Simulation summary

compound  system  theory  remark  result
CH3CH(CH3)NCH2 adsorbed on the Al/Ni-terminated NiAl(110) surface  -  r2SCAN+rVV10//rev-vdW-DF2  the same calculation in rev-vdW-DF2 missed its lab check  adsorption energy, with more negative values meaning stronger binding -1.40 eV; formation energy E_f with respect to gaseous CH4, NH3 and H2 3.31 eV
gaseous SnH3Et  name: ethyltrihydridotin  ωB97M-V//ωB97X-D3(BJ)  not checked against measurements  vertical ionization potential 9.96 eV; adiabatic IP (cation fragments into a weakly bound complex) 8.54 eV
gaseous Fe(C4H6)(CO)3  name: (butadiene)tricarbonyliron  r2SCAN-D4//ωB97X-D3(BJ)  not checked against measurements  vertical ionization potential 8.25 eV; adiabatic ionization energy 7.80 eV
B- and P-doped silica glass with B:P:Si = 3:2:14 (simulated as Si28B6P4O75)  one NH3 molecule, site: bottleneck of one cell, ring atoms: 8 Si, 3 B, 1 P, 12 O, center to nearest atom of undisturbed glass: 2.08 Å, closest contact: H–O 1.91 Å  rev-vdW-DF2 on r2SCAN+rVV10 geometries  not checked against measurements; the glass is a bond-switching model; a lower path may be missing  permeation energy barrier ΔE_perm (top of the easiest pathway through the glass, with the free gas as zero) 0.66 eV